Simulation summary

PBEsol predicts that Co4PtRh3 (space group No. 160) (at 2.5 GPa) has a density of states within about 0.2 eV of the Fermi energy of 1.246 states/eV per atom, a spin polarisation in the vicinity of the Fermi level of -17.31 % and a maximum site-projected spin moment of 1.797 μB.
PET-MAD-S 1.6 (machine-learned potential) gives Hf2CSe (space group No. 194) a lowest zone-centre optic mode frequency (negative when imaginary) of 70.05 1/cm.
OFR2 predicts that BaScAl2O6 (space group No. 148) has a volume of 14 Å^3/atom.
PBEsol predicts that CdHg2S2Se (space group No. 36) (at 1.5 GPa) has a volume of 26 Å^3/atom.